Computed values

With r2SCAN+rVV10, we obtain for AgSbS2 in P2_1/m, monoclinic an Ag 4d orbital occupancy per atom of 9.8, a band center ε_4d − E_VBM of occupied Ag states of -3.82 eV, a Sb 5s orbital occupancy per atom of 1.8, a band center ε_5s − E_VBM of occupied Sb states of -8.61 eV, a Sb 5p orbital occupancy per atom of 2.4 and a S 3p orbital occupancy per atom of 4.7.
With DFT-r2SCAN, we obtain for Pd4BaSi2 in P4_2/mnm, tetragonal a Ba 5p orbital occupancy per atom of 5.9, a barycentre of the filled part of the Ba 5p band referenced to the Fermi energy of -13.14 eV, a Pd 4d orbital occupancy per atom of 9.3, a barycentre of the filled part of the Pd 4d band referenced to the Fermi energy of -3.26 eV, a Si 3p orbital occupancy per atom of 2.9 and a barycentre of the filled part of the Si 3p band referenced to the Fermi energy of -3.42 eV.
Calculations on AlInSe3 in P6_1, hexagonal with r2SCAN+rVV10 yield an In 5s orbital occupancy per atom of 1.0, a band center ε_5s − E_VBM of occupied In states of -5.42 eV, an In 5p orbital occupancy per atom of 1.5, an Al 3p orbital occupancy per atom of 1.7, a Se 4p orbital occupancy per atom of 4.6 and a band center ε_4p − E_VBM of occupied Se states of -2.04 eV.
With r2SCAN+rVV10, we obtain for Rb2Cs4SbAs in P-6m2, hexagonal a Sb 5p orbital occupancy per atom of 4.8, a band center ε_5p − E_VBM of occupied Sb states of -0.48 eV, an As 4s orbital occupancy per atom of 1.8, a band center ε_4s − E_VBM of occupied As states of -8.37 eV, an As 4p orbital occupancy per atom of 4.7 and a band center ε_4p − E_VBM of occupied As states of -0.34 eV.
With DFT-r2SCAN, we obtain for AuEuGe in Imm2, orthorhombic a Ge 4s orbital occupancy per atom of 1.4, a barycentre of the filled part of the Ge 4s band referenced to the Fermi energy of -8.88 eV, a Ge 4p orbital occupancy per atom of 2.9 and a barycentre of the filled part of the Ge 4p band referenced to the Fermi energy of -3.15 eV.
Calculations on RuWV14 in Cmmm, orthorhombic with DFT-r2SCAN yield a V 3d orbital occupancy per atom of 4.0, a barycentre of the filled part of the V 3d band referenced to the Fermi energy of -1.42 eV, a W 5d orbital occupancy per atom of 5.2, a barycentre of the filled part of the W 5d band referenced to the Fermi energy of -2.27 eV, a Ru 4d orbital occupancy per atom of 7.3 and a barycentre of the filled part of the Ru 4d band referenced to the Fermi energy of -3.07 eV.
Calculations on Ag3RbCs2Sb2 in R-3m, rhombohedral with r2SCAN+rVV10 yield a Sb 5s orbital occupancy per atom of 1.7, a band center ε_5s − E_VBM of occupied Sb states of -8.19 eV, a Sb 5p orbital occupancy per atom of 4.4 and a band center ε_5p − E_VBM of occupied Sb states of -1.04 eV.
Calculations on K2Br3F6 in C2/c, monoclinic with DFT-r2SCAN yield a K 3p orbital occupancy per atom of 6.0, a barycentre of the filled part of the K 3p band referenced to the Fermi energy of -11.71 eV, a Br 4p orbital occupancy per atom of 4.3, a barycentre of the filled part of the Br 4p band referenced to the Fermi energy of -2.84 eV, a F 2p orbital occupancy per atom of 5.5 and a barycentre of the filled part of the F 2p band referenced to the Fermi energy of -3.84 eV.